{"formula": "bilayer of H-WSTe (Te-W-S from the bottom) on WSe2 with its upper layer shifted 7/12 of the cell's long diagonal from AbA AbA stacking", "case": "sites lettered from the bottom, anions in capitals, strained to a common lattice, AbA BcB is at 1/3", "xc": "r²SCAN+rVV10", "remark": "not checked against measurements", "energy difference ΔE with respect to the AbA BcB stacking order [meV per unit cell]": 2.07, "d_int (distance between the layers' facing atomic planes) [Å]": 3.537, "potential step (top vacuum minus bottom vacuum) [mV]": -1360.6}
{"formula": "2L WSe2 (R-type, midpoint of the AbA BcB → AbA CaC path)", "case": "-4% in-plane biaxial strain, sites labeled bottom to top, uppercase for anions and lowercase for cations", "xc": "rev-vdW-DF2", "remark": "not checked against measurements; sensitive to the choice of valence shells", "energy difference ΔE with respect to the AbA BcB stacking order [meV per unit cell]": 13.59, "d_int (distance between the layers' facing atomic planes) [Å]": 3.354}